| Compound | System | Theory | Remark | Initial-state Ga 1s binding-energy shift (relative to its element's mean in the defect-free film) [eV] | Initial-state Ga 1s binding-energy shift (relative to the same atom without the defect) [eV] |
|---|---|---|---|---|---|
| amorphous InGaO_x (In/Ga = 1/1) | Ga atom (bonded to 4 O; 3.88 Å from the defect) at interstitial H (charge -1; as a hydroxyl; nearest metals Ga at 2.3 Å, Ga at 2.5 Å, In at 2.6 Å, Ga at 2.6 Å and In at 2.9 Å) | r²SCAN | not checked against measurements; a learned potential made the glass; metals trap two of the electrons, and in HSE06 such forms are almost never as stable as charge +1; includes a lasting rearrangement of the glass; without the cell's charged background, about 0.2 eV higher per unit of positive charge; with the core hole its sign may differ | 0.01 | -0.30 |
| amorphous In-Ga-Zn oxide (In:Ga:Zn = 1:4:1) | Ga atom (bonded to 4 O; 2.80 Å from the defect) at interstitial H (charge -1; as H on metal; nearest metals In at 1.9 Å, In at 2.1 Å, Ga at 2.8 Å, In at 3.0 Å and Ga at 3.0 Å) | r²SCAN | not checked against measurements; a learned potential made the glass; usually not the lowest form at this charge; without the cell's charged background, about 0.2 eV higher per unit of positive charge; with the core hole its sign may differ | -0.13 | -0.11 |